Q: What does PBE+D3 give for the (110) surface plane of Cl$_3$Cs$_2$Li in Cmcm (slab thickness = 12.6 Å)?
A: The ionization energy is 5.51 eV.

Q: What does HSE give for the (11$\bar{2}$0) surface plane of LuNi$_3$Sb$_3$Y$_2$ in P3m1 (slab thickness = 9.0 Å)?
A: The ionization energy is 3.70 eV.

Task: estimate the HSE06@PBE result for a sheet of MoSeTe in P63mc (1 layer) (remark: doubtful).
Answer: ionization energy 4.89 eV

Q: What does r²SCAN give for the (110) surface plane of chalcopyrite CuGaSe$_2$ in I$\bar{4}$2d (slab thickness = 5.9 Å)?
A: The ionization energy is 5.51 eV.

Task: estimate the GGA-PBEsol result for an ultrathin sheet of AlN.
Answer: ionization energy 5.42 eV

Task: estimate the GGA-PBE result for the (010) surface plane of N$_2$OSi$_2$ in Cmc2$_1$ (slab thickness = 11.1 Å).
Answer: ionization energy 6.57 eV

Q: What does PBE+D3(BJ) give for a sheet of In2GaSe3 in Cm (1 layer)?
A: The ionization energy is 5.92 eV.

Task: estimate the r²SCAN+rVV10 result for the (010) surface plane of CsI$_3$ in Pnma (slab thickness = 10.2 Å).
Answer: ionization energy 5.82 eV

Experimentally, InP (F-43m) has an ionisation energy of 5.7 eV (photoemission threshold).
Task: estimate the PBE+D3 result for the (10$\bar{1}$0) surface plane of WZ InP (slab thickness = 3.6 Å).
Answer: ionization energy 5.13 eV

Task: estimate the GGA-PBEsol result for the (110) surface plane of HNaS in P2$_1$/m (slab thickness = 8.7 Å).
Answer: ionization energy 4.96 eV

In the lab, OSn (P4/nmm) shows an ionisation energy of 4.65 eV (film, p-type, measured in air, photoelectron spectroscopy in air).
Q: What does revPBE+D3 give for an ultrathin sheet of α-OSn in P4/nmm (3L)?
A: The ionization energy is 4.00 eV.

Task: estimate the HSE06@PBE result for the (110) surface of chalcopyrite CdGeP2 in I-42d (10.1 Å film).
Answer: ionization energy 5.79 eV

Q: What does PBE+D3(BJ) give for an ultrathin sheet of SSeW in P$\bar{3}$m1 (4L)?
A: The ionization energy is 4.44 eV.

Q: What does r²SCAN give for the (11$\bar{2}$0) surface plane of C$_2$SiTi in P3m1 (slab thickness = 9.7 Å)?
A: The ionization energy is 4.37 eV.

Q: What does PBE+D3(BJ) give for an ultrathin sheet of PtS$_2$ in P$\bar{3}$m1 (3L)?
A: The ionization energy is 5.40 eV.

Q: What does GGA-PBEsol give for the (11$\bar{2}$0) surface plane of AlN$_3$ScY in P3m1 (slab thickness = 9.5 Å)?
A: The ionization energy is 3.16 eV.

Task: estimate the rSCAN result for an ultrathin sheet of S$_4$SnZr in P2/m (1 layer thick).
Answer: ionization energy 6.93 eV

Task: estimate the GGA-PBEsol result for the (100) surface plane of O$_3$Sn$_2$Zn in C2/m (slab thickness = 4.4 Å).
Answer: ionization energy 4.75 eV

Task: estimate the DFT-LDA result for the (100) surface plane of GaNbO$_4$ in C2/m (slab thickness = 6.0 Å).
Answer: ionization energy 7.83 eV

In experiments on ZnO (P63mc), the ionisation energy is 7.82 eV (photoemission threshold).
Q: What does GGA-PBE give for the (110) surface of ZnO in F-43m (9.8 Å film)?
A: The ionization energy is 5.99 eV.

Measurements on CaF2 (Fm-3m) find an ionisation energy of 11.96 eV (printed as work function, counted from valence band top).
Q: What does GGA-PBEsol give for the (111) surface of CaF2 in Fm-3m (12.5 Å film)?
A: The ionization energy is 8.10 eV.

Task: estimate the HSEsol result for an ultrathin sheet of bulk Janus 3R-MoSSe (2L) (remark: doubtful).
Answer: ionization energy 6.22 eV

Experiment gives CdS (P63mc) an ionisation energy of 7.21 eV.
Task: estimate the PBE+D3 result for the (10$\bar{1}$0) surface plane of wurtzite CdS in P6$_3$mc (slab thickness = 18.2 Å).
Answer: ionization energy 5.96 eV

Task: estimate the vdW-DF-cx result for an ultrathin sheet of rucklidgeite (Bi$_2$PbTe$_4$) (2L).
Answer: ionization energy 5.19 eV

Q: What does RPBE give for the (100) surface of SnGeSi in Ima2 (8.2 Å film, hydrogen-capped)?
A: The ionization energy is 4.45 eV.

Q: What does GGA-PBEsol give for the (010) surface of TiSiN2O in Cc (5.8 Å film)?
A: The ionization energy is 5.26 eV.

Q: What does GGA-PBEsol give for the (010) surface plane of ordered Sn$_{0.5}$Si$_{0.5}$O$_2$ in Cmmm (slab thickness = 6.4 Å)?
A: The ionization energy is 7.57 eV.

Task: estimate the PBEsol+D3(BJ) result for a (0001) film of SiO2 (about 7 Å thick, with S for the outermost O).
Answer: ionization energy 6.93 eV

Q: What does GGA-PBE give for the (110) surface plane of HfNi$_2$Sn$_2$Ti in Pmn2$_1$ (slab thickness = 3.8 Å)?
A: The ionization energy is 4.27 eV.

Q: What does GGA-PBEsol give for the (11$\bar{2}$0) surface plane of ordered InP$_{0.5}$Sb$_{0.5}$ in R3m (slab thickness = 8.8 Å)?
A: The ionization energy is 4.87 eV.

Experimentally, GaSe (phase not stated) has an ionisation energy of 5.4 eV.
Q: What does PBE+D3(BJ) give for a sheet of β-GaSe in P63/mmc (4 layers)?
A: The ionization energy is 5.23 eV.

When MgO (Fm-3m) is measured, the ionisation energy is 9.1 eV (UPS).
Task: estimate the HSE result for the (11$\bar{2}$0) surface plane of B4 MgO (slab thickness = 9.9 Å).
Answer: ionization energy 6.73 eV